Simulation summary

orthorhombic Sc24Zn12SiN12 in Amm2, without spin polarization by r2SCAN -> enthalpy of formation -1.21 eV per atom